Calculated properties

When CsRb2WO3F3 in R3 is calculated with mBEEF, the ΔH_mix relative to Rb3WO3F3 (R3) and Cs3WO3F3 (R3) is -6.380 meV per atom.